IrSiTe (P2<sub>1</sub>/c), (100) surface plane, t<sub>film</sub> = 5.8 Å
functional: TASK
ionization energy: 5.24 eV

lithium indium sulfide (Pna2<sub>1</sub>), (100) surface plane, t<sub>film</sub> = 10.3 Å
functional: r2SCAN
ionization energy: 6.16 eV

Bi<sub>2</sub>MgBa<sub>2</sub> (Cmc2<sub>1</sub>), (110) surface plane, t<sub>film</sub> = 19.2 Å
functional: rev-vdW-DF2
ionization energy: 3.09 eV

Al<sub>2</sub>Ge<sub>2</sub>O<sub>7</sub> (P2<sub>1</sub>/c), (010) surface plane, t<sub>film</sub> = 9.6 Å
functional: PBEsol
ionization energy: 7.76 eV

TlLaSSe (R3m), (11-20) surface plane, t<sub>film</sub> = 10.7 Å
functional: LDA
ionization energy: 4.50 eV

Sn<sub>2</sub>TiS<sub>6</sub>, ultrathin sheet
functional: LDA
ionization energy: 6.87 eV

Zn<sub>2</sub>CdSe<sub>3</sub> (P2<sub>1</sub>/m), ultrathin sheet, number of layers: 1
functional: r²SCAN+D4
ionization energy: 6.27 eV

SrPdTe (I41md), (110) surface, 18.8 Å film
functional: r2SCAN
ionization energy: 3.69 eV

hafnium dioxide (Pmn2<sub>1</sub>), (100) surface plane, t<sub>film</sub> = 6.8 Å
functional: HSE12s
ionization energy: 6.97 eV

WMgCa<sub>2</sub>N<sub>4</sub> (Pmn2<sub>1</sub>), (110) surface plane, t<sub>film</sub> = 9.5 Å
functional: r2SCAN
ionization energy: 3.66 eV

Al<sub>2</sub>In<sub>3</sub>P<sub>4</sub>As (C2), (100) surface plane, t<sub>film</sub> = 13.6 Å
functional: HSE06
ionization energy: 4.84 eV

AlRuLa<sub>2</sub>O<sub>6</sub> (R-3), (11-20) surface plane, t<sub>film</sub> = 8.3 Å
functional: r²SCAN+D3(BJ)-ATM
ionization energy: 4.39 eV

ZrHfS<sub>4</sub>, ultrathin sheet
functional: HSE06
ionization energy: 7.10 eV

lanthanum lutetium oxide (R-3), (10-11) surface plane, t<sub>film</sub> = 9.6 Å
functional: PBEsol
ionization energy: 3.89 eV

Bi<sub>2</sub>Na<sub>5</sub>Cs (P3m1), (11-20) surface plane, t<sub>film</sub> = 10.9 Å
functional: r2SCAN
ionization energy: 3.11 eV

Hg2ZnSeTe2 (Cm), (010) surface, 8.8 Å film
functional: HSE06
ionization energy: 5.67 eV

SnCu<sub>2</sub>Tl<sub>2</sub>Se<sub>4</sub> (Fmm2), (110) surface plane, t<sub>film</sub> = 4.0 Å
functional: LDA
ionization energy: 5.30 eV

SnPb<sub>4</sub>S<sub>5</sub> (I4/m), (110) surface plane, t<sub>film</sub> = 19.7 Å
functional: r²SCAN+rVV10
ionization energy: 4.07 eV

BaAlSnH (P3m1), (11-20) surface, 11.4 Å film
functional: PBEsol
ionization energy: 3.86 eV

Cd4HgS4Se (R3m), (11-20) surface, 6.2 Å film
functional: HSE06
ionization energy: 6.29 eV

calcium hexafluorotitanate, (001) thin film, ~8 Å thick
functional: r2SCAN
ionization energy: 10.03 eV

Sn<sub>2</sub>SrSe<sub>3</sub>, (010) thin film, ~11 Å thick, indexed on the ordered crystal's axes, outermost Se replaced by S
functional: PBEsol
ionization energy: 4.30 eV

LaO<sub>2</sub> (C2/m), (010) surface plane, t<sub>film</sub> = 10.2 Å
functional: PBEsol
ionization energy: 3.61 eV

scandium(III) selenide (Fddd), (001) surface plane, t<sub>film</sub> = 5.7 Å
functional: PBEsol
ionization energy: 5.08 eV